Calculated properties

compound, symmetry, system, theory, remark, electron affinity [eV]
Ga2InPAs2, I-4m2, "(100) surface, 8.1 Å film", r2SCAN+D3(BJ), -, 4.00
zinc-blende SiGe, F-43m, "(110) surface, 7.9 Å film, hydrogen-capped", PBE, -, 3.35
magnesium ditantalate (001) surface, P42/mnm, 9.3-Å-thick slab, HSE06@PBE, -, 4.29
LaOBiTe2, P4/nmm, "(110) surface, 4.2 Å film", r2SCAN+D4, "doubtful: the cells may differ in a second way, such as a distortion that only some of them made, so their differences needn't come from the stated change", 4.08